tialite (Al2TiO5), -2.4% (001) biaxial strain | SevenNet-0 (machine-learned potential) | cell volume per atom: 10.2 Å^3/atom
In2Ga2SbTe3 (space group Imm2) | PBEsol | cell volume per atom: 26.4 Å^3/atom